Simulation summary

monoclinic Bi4O4SeTe [C2/m, No. 12] by WC (remark: doubtful: it includes the strain energy of another functional's geometry) → E_form -1.0 eV atom⁻¹
trigonal ordered Ga1.5Al0.5NP [P3m1, No. 156], (11-20) biaxial strain, ε = +1% by PET-OMat-S (machine-learned potential) → E_strain 2.140 meV atom⁻¹, average in-plane stress (tensile positive) 2.066 GPa